Simulation summary

gallium aluminum nitride Ga3AlN4 (P-43m, No. 215), +0.5% uniaxial strain along [111]
functional: DFT-PBEsol
volume: 11 Å³/atom

Ge5C7 (P3m1, No. 156)
functional: DFT (LDA)
density of states within about 0.4 eV of the Fermi level: 0.148 states/eV per atom